Computed values

- Al_In with added H near the a-HfO2/a-In2O3 interface, within non-crystalline In2O3, 3.0 Å from interface no. 1: TASK (remark: one site in one model; one charge is only metastable; the glass itself may hold the carrier; the same calculation in HSE06 missed its lab check) (+2/+1) charge transition level above the VBM of amorphous In2O3 -0.06 eV